First-principles data

r2SCAN+rVV10 with HSE06 band edges predicts that Si replacing Ga in CuAu-I ordered In₀.₅Ga₀.₅As (defect formation energy minimized over growth conditions) has a formation energy (E_F = E_g/2) of 0.16 eV.